First-principles data

Within PET-OMat-S+D3(BJ) (machine-learned potential), a neutral S vacancy (4-fold site) in RbAlS2 (C2) (32-atom cell, from the pure elements) is found to have an energy of formation of 3.60 eV.
A slab cut parallel to the (100) plane of Mg<sub>2</sub>Ag<sub>2</sub>In (~8 Å thick, indexed on the ordered crystal's axes, outermost Ag replaced by Hg) was studied in r2SCAN meta-GGA (remark: doubtful), where its average DOS within approximately ±0.2 eV of the Fermi level equals 0.357 states/eV per atom.
Within rMS-RPBEl, As replacing Si in Pt<sub>5</sub>AgSi (P4/mmm) (1 out of 4) is found to have an average DOS within approximately ±0.4 eV of the Fermi level of 0.725 states/eV per atom.
A (1 1 0) slab of TaMo<sub>2</sub> (P4/mmm) (film thickness 6.7 Å) was studied in r2SCAN meta-GGA, where its vacuum work function equals 4.67 eV.
A neutral Hf monovacancy (next to 3 S and 3 Se) in Hf<sub>2</sub>TiSSe<sub>5</sub> (P3m1) (36-atom supercell, referenced to the pure elements) was studied in MACE-MPA-0+D3(BJ) (machine-learned potential) (remark: doubtful: the cell, or its vacuum, may be too small for this result), where its energy of formation equals 6.77 eV.
Within r2SCAN meta-GGA, Ta<sub>2</sub>MoOs (Fm-3m) is found to have a lattice parameter a of 6.383 Å, a crystal density of 16.55 g cm⁻³, a nearest-neighbor distance averaged over all atoms of 2.764 Å and a mean Ta–neighbor distance (8 nearest neighbors) of 2.764 Å.
Within HSE06 hybrid DFT, Al substituting for Si (next to 6 Sc and 3 Zr) in ScZrSi (P31m) (1 in 18) is found to have an average DOS within approximately ±0.4 eV of the Fermi level of 0.736 states/eV per atom.
Sn<sub>5</sub>Si<sub>6</sub>Ge (P1) was studied in DFT (PBEsol), where its formation energy equals 0.18 eV/atom.